B3LYP predicts that CuPN2 (space group I-42d) has a calculated direct gap Eg^dir of 4.30 eV, a calculated density of 5.14 g/cm3 and a signed distance to the hull of all other phases (positive above) of 27 meV per atom. r2SCAN predicts that Li2GeN2 (space group P21/c) has a modulus of rigidity of 47 GPa and a modulus of elasticity in tension of 120 GPa. HSE06 gives Ag3SbTe3 (space group R-3) a calculated electronic band gap of 0.92 eV. r2SCAN predicts that Y2FeCrO6 (space group P21/c) has an enthalpy of formation of -3.01 eV per atom.